{"formula": "alpha-aluminium oxide", "case": "Ir dopant on an Al site, q = +1, S = 1/2, approximately C3 symmetry", "xc": "DD-PBE0 on HSE06 geometries", "total spin-up minus spin-down population of the Al atoms [electrons]": 0.01, "total spin-up minus spin-down population of the Ir atoms [electrons]": 0.74, "total spin-up minus spin-down population of the O atoms [electrons]": 0.25}
{"formula": "h-BN", "sg": "P63/mmc", "case": "Al on B's site, at the measured lattice, charge -1, spin 1/2, about Cs symmetry", "xc": "DD-PBE0 on HSE06 geometries", "remark": "this charge is never the stable one", "total spin-up minus spin-down population of the Al atoms [electrons]": 0.24, "total spin-up minus spin-down population of the B atoms [electrons]": 0.48, "total spin-up minus spin-down population of the N atoms [electrons]": 0.28}
{"formula": "wurtzite aluminium nitride", "case": "H–Ti complex (H_i–Ti_Al), Q = +1, S = 1/2, point group ~Cs", "xc": "r2SCAN on HSE06 geometries", "remark": "this charge is never the stable one", "total spin-up minus spin-down population of the Al atoms [electrons]": 0.05, "total spin-up minus spin-down population of the H atoms [electrons]": 0.01, "total spin-up minus spin-down population of the N atoms [electrons]": 0.08, "total spin-up minus spin-down population of the Ti atoms [electrons]": 0.87}